{"compound": "hexagonal Laves phase LuRe2", "method": "r2SCAN", "lattice constant a [Å]": 5.339, "lattice constant c [Å]": 8.703, "lab value": "a = 5.335, c = 8.717 Å (MgZn2 type (C14))"}
{"compound": "non-crystalline Ga2O3", "system": "Ga atom (bonded to 5 O; 3.21 Å from the defect) at an O vacancy (charge +2; the missing O was bonded to 4 Ga; nearest metals Ga at 1.9 Å, Ga at 2.1 Å, Ga at 2.4 Å, Ga at 2.6 Å and Ga at 3.1 Å)", "method": "HSE06 on r2SCAN geometries", "remark": "such values missed their lab check; a learned potential made the glass", "quadrupole coupling C_Q of ⁷¹Ga [MHz]": -15.9}
{"compound": "adsorbed In cluster of size n = 3 on Si(111) whose top Si atoms each carry one H", "system": "not reacted with the substrate", "method": "PBEsol", "remark": "the same calculation in r2SCAN+rVV10 missed its lab check; rests on an intact structure that is metastable against reacting with the surface", "energy of the heaped or upright form less the flat-lying form [eV]": 0.36}
{"compound": "CO on CoAl(110) with mixed Al/Co termination", "system": "lateral cell area: 0.91 nm²", "method": "optB88-vdW//rev-vdW-DF2", "remark": "not checked against measurements; at best metastable in rev-vdW-DF2; a forced packing, past saturation", "mean adsorption energy per adsorbate (negative if bound) (15.4 per nm²) [eV]": -0.97}
{"compound": "isolated Ca⁰–Zr⁰ atom pair", "system": "lowest-energy electronic solution found, vs. two non-interacting atoms", "method": "scalar-relativistic Hartree-Fock", "remark": "not checked against measurements", "interaction energy (0.6 Å apart) [eV]": 837.1, "interaction energy (0.7 Å apart) [eV]": 518.4, "interaction energy (0.8 Å apart) [eV]": 327.9, "interaction energy (0.9 Å apart) [eV]": 209.4, "interaction energy (1 Å apart) [eV]": 137.7, "interaction energy (1.1 Å apart) [eV]": 92.86}
{"compound": "reaction [Hg(H2O)6]²⁺ + C5H7O2⁻ ⇌ [Hg(C5H7O2)(H2O)2]⁺ + 4 H2O in aqueous solution", "system": "ligand, in any protonation state: acetylacetonate", "method": "r2SCAN-D4/SMD//B3LYP-D4 with 12 explicit outer waters", "remark": "the same calculation in ωB97M-V/SMD missed its lab check; the method's mean absolute error on like measurements is 1.9 log units", "log10 of the binding constant at 25 °C": 11.3}
{"compound": "Mo(NtBu)2(NMe2)2 adsorbed on α-cristobalite SiO2(101) with 2.4 OSiMe3 and 2.4 OH per nm²", "system": "molecularly adsorbed at 0.61 per nm²", "method": "r2SCAN+rVV10", "remark": "not checked against measurements; one of several forms of this termination", "adsorption energy (negative if bound) [eV]": -0.83}
{"compound": "wurtzite BeO", "space_group": "P63mc", "system": "vacancy on O's site, charge +2, no free-carrier scattering, 1e20 defects/cm³", "method": "r2SCAN + T-matrix and Boltzmann transport", "remark": "this method missed its lab check on dopants that give free carriers; the defect's scattering is probably a little low; a lower structure may have been missed; this charge state may not be the stable one", "mean phonon-defect scattering rate (3 THz) [ns⁻¹]": 1.8, "mean phonon-defect scattering rate (4 THz) [ns⁻¹]": 5.9, "mean phonon-defect scattering rate (6 THz) [ns⁻¹]": 33, "mean phonon-defect scattering rate (8 THz) [ns⁻¹]": 150, "mean phonon-defect scattering rate (12 THz) [ns⁻¹]": 150, "mean phonon-defect scattering rate (16 THz) [ns⁻¹]": 180}
{"compound": "a-InGaZnO (In:Ga:Zn = 2:1:3)", "system": "O atom (neighbours Ga at 1.84 Å (which has 4 O), Zn at 1.95 Å (4 O), In at 2.19 Å (6 O); 3.5 Å from the defect) at an O vacancy holding one H (charge -1; as H on metal; the missing O was bonded to 1 In, 1 Ga and 2 Zn; nearest metals In at 1.9 Å, Ga at 1.9 Å, Zn at 2.4 Å, Zn at 2.4 Å and Zn at 3.4 Å)", "method": "HSE06 ΔSCF on r2SCAN geometries", "remark": "not checked against measurements; a learned potential made the glass; it may ionize in a larger cell; metals trap two of the electrons, and in HSE06 such forms are almost never as stable as charge +1; without the cell's charged background, about 0.2 eV higher per unit of positive charge", "core-level O 1s binding-energy shift (relative to its element's mean in the defect-free film) [eV]": -0.10}
{"compound": "orthorhombic Ti3Rh5", "space_group": "#55", "system": "r2SCAN-optimized geometry with lattice parameters c < a < b", "method": "PBEsol + Boltzmann transport with a constant mean free path", "remark": "the same calculation in r2SCAN missed its lab check", "apparent carrier density from the size of the mean Hall coefficient at 295 K [×10²² cm⁻³]": 1.99, "Hall mobility at 295 K per nm of mean free path [cm²/(V s)]": 1.72}
{"compound": "decomposition of adsorbed BN to adsorbed atomic B and N on silicon-terminated PtSi(011) (b < a < c axis convention)", "method": "harmonic transition-state theory on r2SCAN+rVV10//rev-vdW-DF2", "remark": "the same calculation in rev-vdW-DF2 missed its lab check on barriers; the surface itself rearranges; a lower minimum than the products' lies just after the saddle; the barrier may be far too high, as the path may not begin at the reactant's lowest pose", "log10 of the backward rate constant in s⁻¹ (300 °C, per site at unit coverages)": 7.4}
{"compound": "single V atom on freestanding 1H-NbS2 monolayer with one S vacancy in the top S layer", "method": "rev-vdW-DF2", "remark": "not checked against measurements", "barrier to pass through the sheet from where it lands (from above) [eV]": 1.32, "barrier to pass through the sheet from where it lands (from below) [eV]": 1.85}
{"compound": "the reaction SiHI2* → SiHI* + I* on Ni-terminated δ-Ni2Si(100) (axes b < a < c)", "method": "r2SCAN+rVV10//rev-vdW-DF2", "remark": "not checked against measurements", "reaction energy (each species adsorbed separately) [eV]": -0.50}
{"compound": "monoclinic InGaZnO4", "space_group": "#10", "system": "Tc at the Ga position, Ga and Zn ordered in rows, charge +2, spin 1, about Cs symmetry, nucleus: In with 6 O at 2.13 to 2.26 Å, 3.67 Å from the atom with the most spin, mean of 2 alike", "method": "PBEsol on HSE06 geometries", "net spin on the atom (in its Voronoi cell) [electrons]": 0.006}
{"compound": "hydroxylated monoclinic ZrO2 (-111) facet with 4.5 μ-OH groups per nm²", "system": "surface Zr atom (bonded to 6 O, and to N of the adsorbate; 1.5 Å below the adsorbate-free surface's top heavy atom; one of 2 alike) beside the adsorbed product of the step O-Zr(C5H5)(NMe2)2* + O3 → O-Zr(NMe2)2(C5H5O3)* (earlier: ZrCp(NMe2)3 binds at O-H and loses NMe2 as HNMe2), at a coverage of 0.75/nm²", "method": "r2SCAN+rVV10", "remark": "the product may have lower forms", "shortest bond length Zr-O [Å]": 2.08, "longest bond length Zr-O [Å]": 2.31, "bond length Zr-N (to the adsorbate) [Å]": 2.42}
{"compound": "hexagonal TiReSi", "space_group": "#189", "system": "geometry optimized at the r²SCAN level", "method": "r2SCAN + Boltzmann transport with a constant relaxation time", "remark": "this method missed its lab check on Hall coefficients for a constant mean free path; so anisotropic that a polycrystal's value can lie far from the mean", "ordinary weak-field Hall coefficient at 295 K (negative if electron-like) (field along a) [×10⁻¹⁰ m³/C]": 8.96, "ordinary weak-field Hall coefficient at 295 K (negative if electron-like) (field along c) [×10⁻¹⁰ m³/C]": 18.3, "ordinary weak-field Hall coefficient at 295 K (negative if electron-like) (averaged over directions) [×10⁻¹⁰ m³/C]": 12.1}
{"compound": "an isolated pair of neutral Cr and Y atoms", "system": "lowest electronic state found, the interaction energy over the bare nuclei's repulsion", "method": "scalar-relativistic r2SCAN", "remark": "not checked against measurements", "screening function (0.6 Å apart)": 0.0395, "screening function (0.7 Å apart)": 0.0272, "screening function (0.8 Å apart)": 0.0181, "screening function (0.9 Å apart)": 0.0120, "screening function (1 Å apart)": 0.00820, "screening function (1.1 Å apart)": 0.00553}
{"compound": "free-standing (101) slab of polar orthorhombic (Pca21) HfO2 with 8 cation layers", "system": "polar axis [001], (1×2) surface cell of 73 Å² with 3 × (OH⁻ adsorbed on the P+ surface, H⁺ on the P− surface)", "method": "r2SCAN+rVV10", "remark": "not checked against measurements", "mean cation Bader charge in cation layer 7 (counted from the polarization's positive face) [e]": 2.65, "mean cation Bader charge in cation layer 8 (counted from the polarization's positive face) [e]": 2.60}
{"compound": "gas-phase dissociative ionization e⁻ + Cu(OH)(dmap) → Cu(OH) + dmap⁺ (rearranged) + 2 e⁻", "system": "dmap: 1-dimethylamino-2-propoxo", "method": "B2GP-PLYP-D3(BJ)//ωB97X-D3(BJ)", "remark": "not checked against measurements", "thermochemical threshold energy at 0 K [eV]": 7.53}
{"compound": "4H-SiC", "space_group": "P63mc", "system": "As migration by the interstitial mechanism, path: the lowest for long-range travel within one plane, charge +1", "method": "r2SCAN", "remark": "a change of spin could lower the barrier; not checked against measurements", "migration barrier [eV]": 3.16}
{"compound": "amorphous Si3N4 surface with 4.3 NH2 nm⁻² and 4.3 NH nm⁻²", "system": "reaction N-H* + HfCl4 → N-HfCl3* + HCl at a full inhibitor layer of butanoic acid (bound by nPrCOOH + NH2* → C4H7O2* + NH3; 4.3 per nm²), less one molecule per cell,, slab cell with a surface area of 1.16 nm²", "method": "r2SCAN+rVV10", "remark": "not checked against measurements; its edge-sharing tetrahedra may be unusually reactive; one patch of a glass that a learned potential made; the slab has a lower form", "transition-state energy (relative to the separated reactants) [eV]": 0.14, "activation barrier (from the adsorbed state) [eV]": 1.64, "shift of the transition-state energy by the inhibitor (inhibited less uninhibited surface, each at its best site) [eV]": 1.43, "reaction energy (from the separated reactants to the adsorbed products) [eV]": -0.45, "reaction energy (from the separated reactants to the separated products) [eV]": -0.27}
{"compound": "hydroxylated α-Al2O3(0001), with 15.3 bridging OH per nm²", "system": "band of the Mo-O stretch of O bonded to Al and Mo (one mode per cell) at the reacting site before the step O-H* + O-MoF5* → (O)2MoF4* + HF (earlier: MoF6 binds at O-H and loses F as HF), 1.4 nm² cell", "method": "rev-vdW-DF2", "mean length of the stretching bonds [Å]": 1.772}
{"compound": "gaseous IrOF4", "system": "name: tetrafluorooxoiridium", "method": "ωB97M-V//ωB97X-D3(BJ)", "ground-state spin multiplicity": 2}
{"compound": "KTaO3 in its perovskite form", "system": "P4mm film in (001) orientation, strained -2% along both in-plane directions", "method": "HSE06 on r2SCAN+rVV10 geometries", "remark": "not checked against measurements", "calculated band gap [eV]": 3.75}